First-principles data

Compound & System & Theory & Remark & ¹⁷O quadrupole coupling constant (C_Q) [MHz] & EFG tensor asymmetry \\
\hline
amorphous-phase InGaZnO4 & O atom (bonded to 2 In, 1 Ga and 1 Zn; 3.33 Å from the defect) at interstitial H (charge +1; as a hydroxyl; nearest metals Ga at 2.5 Å, Zn at 2.5 Å, Zn at 2.7 Å, Ga at 2.8 Å and Ga at 3.0 Å) & r2SCAN meta-GGA & such values missed their lab check; a learned potential made the glass; includes a lasting rearrangement of the glass & -2.95 & 0.85 \\